Simulation summary

## post-reaction complex for the gas-phase ligand metathesis InCl₃ + BBr₃ → InBrCl₂ + BBr₂Cl, spin-zero state
ωB97X-D3(BJ) results
B-Cl distance (bond that the reaction forms): 1.71 Å
B-Cl Mayer bond order (bond that the reaction forms): 1.42

## product complex of the gas-phase ligand exchange BHCl2 + BH3 → BH2Cl + BH2Cl, spin-zero state
ωB97X-D3(BJ) results
B-Cl distance (bond that the reaction forms): 1.77 Å
B-Cl Mayer bond order (bond that the reaction forms): 1.26